Computed values

DFT-HSE06 run on Li4ZnN2 in R-3m finished: theoretical band gap = 2.06 eV
HSE12 run on MoInO4 in I4_1md (remark: doubtful) finished: theoretical band gap = 2.29 eV
DD-r2SCANH run on Li2SnF6 in P-31m finished: theoretical band gap = 11.62 eV
DFT-HSE06 run on Pt2Cu3 in R-3m, (0001)-plane biaxial strain: +2.4% finished: theoretical band gap = 0.00 eV
DFT-HSE06 run on LaSiGe in P6/mmm finished: theoretical band gap = 0.00 eV
SOGGA run on ZrTaSnS6 in P3m1, lattice parameters set to ZrTaSnSe6 values finished: theoretical band gap = 0.00 eV
DFT (LDA) run on Ba2Sr2P2O in I4/mmm, (001)-plane biaxial strain: +1% finished: theoretical band gap = 0.54 eV
HSEsol run on La3In2 in I4/mmm finished: theoretical band gap = 0.00 eV
HSEsol run on L12 Mn3Ge, (001)-plane biaxial strain: +2% finished: theoretical band gap = 0.00 eV; vs measured: unstrained Mn3Ge (phase not stated): band gap 0 eV (a metal, no gap)
DFT-HSE06 run on AlHBr in Immm finished: theoretical band gap = 0.95 eV
vdW-DF-cx run on LiIn2BiS2 in I-4m2 finished: theoretical band gap = 0.00 eV
rVV10 run on HfVSe4 in P2/m finished: theoretical band gap = 0.00 eV
TASK run on wurtzite zinc oxide in P6_3mc, (10-10)-plane biaxial strain: -2.25% finished: theoretical band gap = 2.12 eV; vs measured: unstrained ZnO (P63mc): band gap 3.2 eV (bulk)
DFT-PBEsol run on Mg3Au2Cu in Cmmm finished: theoretical band gap = 0.00 eV
DFT-PBEsol run on Au2Pb2BiSb in P-4m2 finished: theoretical band gap = 0.00 eV
WC run on LiBa2AgAs2 in P-6m2 (remark: doubtful: the result may owe much to the strain of another method's geometry) finished: theoretical band gap = 0.28 eV